Calculated properties

Mg solute atom at the [1$\bar{1}$0]-axis Σ11 symmetric tilt CSL boundary on the (332) plane of fcc Cu, substitutional at the most open Cu site, one solute per 1.20 nm²; DFT (r2SCAN) (remark: this method missed its lab check); energy change on moving the solute from a substitutional site in bulk Cu to the segregation site: -0.48 eV
Li at the Cu(111)/TiN(111) coincidence interface with N-terminated TiN, solute on the most open Cu site, one per 0.66 nm², 4:3 cell match, 30° rotation, TiN strain -2.4% and -2.4%; DFT (r2SCAN) (remark: not checked against measurements; an idealized interface, with no sites tried inside the TiN); energy change on moving the solute from a substitutional site in bulk Cu to the segregation site: -0.03 eV
Au at the coincidence interface of Cu(111) with Ta-terminated WC-type TaN(0001), one solute atom per 0.66 nm², matched at 4:3 surface cells, rotated by 30°, TaN strained by -0.6% and -0.6%; DFT-PBEsol (remark: not checked against measurements; an idealized interface, with no sites tried inside the TaN); segregation energy at the preferred site with respect to the substitutional position in bulk Cu (negative = exothermic): -0.07 eV